[harmonic transition-state theory on r2SCAN+rVV10//rev-vdW-DF2] dissociation of adsorbed Al(CH₃)₃ into adsorbed Al(CH₃)₂ and adsorbed CH₃ on Rh(111) bearing 1.9 acetylacetonate ligands per nm², 1.57 nm² cell, acac: acetylacetonate (remark: the same calculation in rev-vdW-DF2 missed its lab check on clean surfaces' barriers; an adsorbed state may be short-lived; the slab's lower magnetic state isn't used; may be too fast, as any rise to the separated fragments isn't counted): lg(k_fwd/s⁻¹) at 200 °C = 11.4, lg(k_fwd/s⁻¹) at 300 °C = 11.7, lg(k_fwd/s⁻¹) at 400 °C = 11.8
[harmonic transition-state theory on rev-vdW-DF2] step Ir(acac)(CO)₂* → Ir(CH₃C(O)CC(CH₃)O)(CO)₂* + H* on the (211) surface of iridium precovered with 7.7 O atoms per square nanometre, 1.82 nm² cell, acac: acetylacetonate (remark: this method missed its lab check on clean surfaces' barriers; an adsorbed state may be short-lived; it may split as it lands; may be too fast, as any rise to the separated fragments isn't counted): lg(k_fwd/s⁻¹) at 200 °C = 2.4, lg(k_fwd/s⁻¹) at 300 °C = 4.4, lg(k_fwd/s⁻¹) at 400 °C = 5.8
[harmonic transition-state theory on r2SCAN+rVV10//rev-vdW-DF2] reaction Ru(CH2CHCHCH2)(PhEt)* → Ru(CH2CHCHCH)(PhEt)* + H* on Ru(10-15) precovered with 5.9 O per nm², 1.69 nm² cell, PhEt: ethylbenzene (remark: the same calculation in rev-vdW-DF2 missed its lab check on clean surfaces' barriers; the layer rearranges into a higher form than its reference, and a lower one may exist; the search may have missed a lower arrangement of the layer; may be too fast, as any rise to the separated fragments isn't counted): lg(k_fwd/s⁻¹) at 200 °C = 9.6, lg(k_fwd/s⁻¹) at 300 °C = 10.2, lg(k_fwd/s⁻¹) at 400 °C = 10.6, log10(reaction probability per collision from the gas) at 300 °C, site blocking by the layer ignored = 0.0
[harmonic transition-state theory on r2SCAN+rVV10//rev-vdW-DF2] MoOF₄(a) → MoF₄(a) + O(a) on the Mo(110) surface with a preadsorbed aluminum density of 14.3 atoms/nm², A = 1.12 nm² (remark: the same calculation in rev-vdW-DF2 missed its lab check on clean surfaces' barriers; an adsorbed state may be short-lived; it may split as it lands; the barrier may be far too high, as the path may not begin at the reactant's lowest pose; the barrier may be far too high, as the top wasn't joined to the reactant; no saddle, as the path falls straight to the products; may be too fast, as any rise to the separated fragments isn't counted): lg(k_fwd/s⁻¹) at 200 °C = 6.5, lg(k_fwd/s⁻¹) at 300 °C = 7.5, lg(k_fwd/s⁻¹) at 400 °C = 8.1
[harmonic transition-state theory on RPBE//rev-vdW-DF2] reaction Al(C2H5)* → Al* + C2H5* on Al/Cu-terminated η2-CuAl(001) (axes b < c < a): lg(k_fwd/s⁻¹) at 200 °C = 5.4, lg(k_fwd/s⁻¹) at 300 °C = 6.5, lg(k_fwd/s⁻¹) at 400 °C = 7.3, common logarithm of the rate constant of the back reaction in s⁻¹ per site, at 300 °C and unit coverages = 6.9